DFT (r2SCAN) gives hexagonal lanthanum fluorosulfide (P6_3/mmc) a La RMS displacement per axis at 298 K of 0.078 Å, a S RMS displacement per axis at 298 K of 0.093 Å and a F RMS displacement per axis at 298 K of 0.102 Å. hybrid DFT (HSE06) gives rhombohedral MnTi3V2(PO4)6 (R3) an ε∞ of 3.50, a refraction index of 1.87, a refractive index anisotropy (Δn) of 0.140, a sub-bandgap reflectance of 0.092 and an αe of 48.0 Å³ per formula unit.